Computed values

Ag$_3$S$_3$SeV [R3m] by DFT-PBEsol (remark: doubtful) => CBM effective mass 4.07 m_e
BiCd$_4$Na$_4$P$_2$Sb [Pm] by PET-OMat-S (machine-learned potential) => G$_{VRH}$ 15.23 GPa, Young's modulus E in the Hill approximation 39.87 GPa, highest Gamma-point phonon wavenumber of the calculated cell 248.7 cm-1, ΔH$_{mix}$ relative to Na$_2$Cd$_2$PSb (R3m) and Na$_2$Cd$_2$PBi (R3m) 0.858 meV/atom, isotropic Poisson ratio (VRH) 0.309, polycrystalline longitudinal sound velocity 3.337 km s⁻¹